r2SCAN+rVV10 run on Zr(NEtMe)4 adsorbed on α-cristobalite SiO2(101) with 4.9 Si-CH3 per nm², 0.61 intact molecules per nm² finished: surface deformation energy = 0.04 eV, adsorbate deformation energy = 0.05 eV, interaction energy (E_int) of the distorted fragments, adsorbate and surface = -0.72 eV, nonlocal correlation contribution to the adsorption energy (dispersion) = -0.55 eV